According to PBEsol, AgBi2CuLi4 (R3m, rhombohedral) has a ΔH_f of -0.34 eV per atom. According to PBEsol, AsBiIn12P6Sb4 (Cm, monoclinic) has a ΔH_f of -0.08 eV per atom. According to SCAN, WMo2Si6 (C222) (remark: doubtful: it includes the strain energy of another functional's geometry) has a ΔH_f of -0.35 eV per atom. At the LDA level, BiSb3Se3Te3 (Pm, monoclinic) (remark: doubtful: it includes the strain energy of another functional's geometry) shows a ΔH_f of -0.23 eV per atom. According to MACE-MPA-0 (machine-learned potential), Zr2HfTiO8 (Immm) has a ΔH_f of -3.43 eV per atom. At the r2SCAN level, F2Fe2O8STe (C2, monoclinic) (remark: not the ground state) shows a ΔH_f of -1.50 eV per atom. According to PBE, Cl2HfN2Zr (R3m, rhombohedral) (remark: doubtful: it includes the strain energy of another functional's geometry) has a ΔH_f of -1.96 eV per atom. According to PBE+D3, CdO6P2Zn (R3, rhombohedral) has a ΔH_f of -1.53 eV per atom. At the PBE level, ScInN2 (R-3m) shows a ΔH_f of -0.76 eV per atom. According to LDA, a sheet of Ge2SbInS5 (P3m1) (1 layer) (remark: doubtful: it includes the strain energy of another functional's geometry) has a ΔH_f of -0.43 eV per atom. At the PBE level, Al2Ga2NP3 (Fmm2, orthorhombic) shows a ΔH_f of -0.52 eV per atom. At the r2SCAN level, Ni2PS6Sb (P31m, trigonal) (remark: doubtful: it includes the strain energy of another functional's geometry) shows a ΔH_f of -0.28 eV per atom. At the PBE level, beta-quartz O2Si (remark: doubtful: it includes the strain energy of another functional's geometry) shows a ΔH_f of -2.84 eV per atom. In the lab, O2Si (phase not stated) shows a formation enthalpy of -910.7 kJ/mol (298 K). At the r2SCAN+rVV10 level, an atomically thin sheet of SSeW (R3m, rhombohedral) (1-layer slab) (remark: doubtful: it includes the strain energy of another functional's geometry) shows a ΔH_f of -0.71 eV per atom. According to TPSS, BiTaO4 (Pmn21) (remark: doubtful: it includes the strain energy of another functional's geometry) has a ΔH_f of -2.07 eV per atom. According to PET-MAD-S 1.6 (machine-learned potential), a sheet of HfZrNbTe6 (Cm) (1 layer) (remark: doubtful: it includes the strain energy of another functional's geometry) has a ΔH_f of -0.81 eV per atom. According to PET-OMat-S (machine-learned potential), AsGa6In6P9Sb2 (Pm, monoclinic) has a ΔH_f of -0.24 eV per atom. According to PBEsol+D3, AlHg2In3Te8 (C2, monoclinic) has a ΔH_f of -0.28 eV per atom. According to PBE+D3(BJ), GeSe4Sn (C2/m, monoclinic) has a ΔH_f of -0.26 eV per atom. According to rev-vdW-DF2, WS2 (Pmn21) (remark: doubtful: it includes the strain energy of another functional's geometry) has a ΔH_f of -0.81 eV per atom. Measurements on WS2 (hexagonal, P63/mmc) find a formation enthalpy of -259.4 kJ/mol (298 K). According to PET-OMat-S (machine-learned potential), Hf2InN3 (Immm) has a ΔH_f of -0.93 eV per atom. According to MACE-MPA-0 (machine-learned potential), Mo5W (P2/m, monoclinic) has a ΔH_f of 0.00 eV per atom. According to SevenNet-0+D3(BJ) (machine-learned potential), CdCl8Na6 (Fm-3m, cubic) has a ΔH_f of -1.86 eV per atom. According to PBE, Cd2Mg2O8SiSn (Imm2, orthorhombic) (remark: doubtful: it includes the strain energy of another functional's geometry) has a ΔH_f of -1.92 eV per atom.